Calculated properties

SiO$_{2}$ with ATO topology at 264 K and 3.5 bar (10% Kr, balance Ar) was studied in VASP (rev-vdW-DF2), where its separation factor equals 13.8.